Simulation summary

Q: What does PBE+D3(BJ) give for wurtzite gallium(III) arsenide ((0001) biaxial strain, ε_∥ = +2.4%, ε_⊥ = 0)?
A: The lowest optical phonon frequency at Γ (imaginary shown as negative) is 53.74 cm⁻¹.

Task: estimate the GGA-PBEsol result for a 2D form of WSeTe (biaxial in-plane strain ε = +1%).
Answer: lowest optical phonon frequency at Γ (imaginary shown as negative) 139.3 cm⁻¹

Q: What does MACE-MPA-0 (machine-learned potential) give for Zn6S3SeTe2 (Pmm2)?
A: The lowest optical phonon frequency at Γ (imaginary shown as negative) is 34.07 cm⁻¹.

Task: estimate the SevenNet-l3i5 (machine-learned potential) result for PNbS4 (I-4) ((001) biaxial strain, ε = -1%).
Answer: lowest optical phonon frequency at Γ (imaginary shown as negative) 70.25 cm⁻¹

Task: estimate the r²SCAN result for Li2LuInO4 (I-4m2) (at the lattice parameters of Li2ScInO4).
Answer: lowest optical phonon frequency at Γ (imaginary shown as negative) 94.35 cm⁻¹

Q: What does r²SCAN give for Cs2YAgF6 (Fm-3m) ((110) biaxial strain, ε = +4.5%)?
A: The lowest optical phonon frequency at Γ (imaginary shown as negative) is 21.83 cm⁻¹, the relative permittivity ε_r (electronic contribution, averaged over directions) is 2.352 and the mean long-wavelength refractive index is 1.534.

Q: What does GGA-PBEsol give for MgZn2SeTe2 (Cm)?
A: The lowest optical phonon frequency at Γ (imaginary shown as negative) is 32.64 cm⁻¹.

Q: What does LDA give for Si4GeC3 (P-43m)?
A: The lowest optical phonon frequency at Γ (imaginary shown as negative) is 202.5 cm⁻¹.

Q: What does PET-OMat-S (machine-learned potential) give for InB5P6 (Cm)?
A: The lowest optical phonon frequency at Γ (imaginary shown as negative) is 61.07 cm⁻¹.

Task: estimate the PET-OMat-S (machine-learned potential) result for RuCo2Si6 (P-3m1).
Answer: lowest optical phonon frequency at Γ (imaginary shown as negative) 103.5 cm⁻¹

Task: estimate the GGA-PBE result for ordered Si0.5Ge0.25Sn0.25 (P3m1).
Answer: lowest optical phonon frequency at Γ (imaginary shown as negative) 62.95 cm⁻¹

Q: What does PET-OMAD-S (machine-learned potential) give for ordered Al0.5Ga0.5P (P-4m2)?
A: The lowest optical phonon frequency at Γ (imaginary shown as negative) is 113.6 cm⁻¹.

Q: What does Stillinger-Weber (force field) give for CdZn3Se3Te (Pmm2)?
A: The lowest optical phonon frequency at Γ (imaginary shown as negative) is 62.34 cm⁻¹.

Task: estimate the LDA result for InSbSe2Te (R3m) (on the lattice of BiSbSe2Te).
Answer: lowest optical phonon frequency at Γ (imaginary shown as negative) 40.99 cm⁻¹

Q: What does SevenNet-0 (machine-learned potential) give for In4LiF5 (R-3m)?
A: The lowest optical phonon frequency at Γ (imaginary shown as negative) is -174.4 cm⁻¹.

Task: estimate the SevenNet-0 (machine-learned potential) result for PbZn2SeTe2 (Cm).
Answer: lowest optical phonon frequency at Γ (imaginary shown as negative) 14.04 cm⁻¹

Experimentally, ZnS (phase not stated) has a refractive index of 2.35 (visible to near-IR). Experimentally, ZnS (wurtzite, P63mc) has a size of the birefringence of 0.004 (single crystal, at 1400 nm). Experimentally, ZnS (zincblende, F-43m) has an electronic permittivity of 5.07.
Q: What does GGA-PBE give for 8H-zinc(II) sulfide (initially P63mc, polymorph 1)?
A: The lowest optical phonon frequency at Γ (imaginary shown as negative) is 27.01 cm⁻¹, the relative permittivity ε_r (electronic contribution, averaged over directions) is 5.904, the mean long-wavelength refractive index is 2.430 and the refractive index difference n_e − n_o is 0.006.

Q: What does PET-OMAD-S (machine-learned potential) give for ReMoO6 (P4mm)?
A: The lowest optical phonon frequency at Γ (imaginary shown as negative) is 48.72 cm⁻¹.

Task: estimate the GGA-PBE result for caesium hexafluoronickelate(IV) (Fm-3m).
Answer: lowest optical phonon frequency at Γ (imaginary shown as negative) 58.92 cm⁻¹, relative permittivity ε_r (electronic contribution, averaged over directions) 2.275, mean long-wavelength refractive index 1.508 and refractive index difference n_e − n_o 0.000

Q: What does LDA give for TaVS5 (I4mm)?
A: The lowest optical phonon frequency at Γ (imaginary shown as negative) is -61.49 cm⁻¹.

Task: estimate the GGA-PBE result for MgCu3 (Cmmm).
Answer: lowest optical phonon frequency at Γ (imaginary shown as negative) 37.47 cm⁻¹

Q: What does MACE-MPA-0 (machine-learned potential) give for MnGeO4 (Cmmm) (remark: not the ground state)?
A: The lowest optical phonon frequency at Γ (imaginary shown as negative) is 130.1 cm⁻¹.

Q: What does PBE+D3(BJ) give for WMoSe3Te (P3m1) (-1.5% uniaxial deformation along [1-100])?
A: The lowest optical phonon frequency at Γ (imaginary shown as negative) is 29.39 cm⁻¹.

Q: What does rev-vdW-DF2 give for WMoS4 (P-6m2)?
A: The lowest optical phonon frequency at Γ (imaginary shown as negative) is 28.63 cm⁻¹.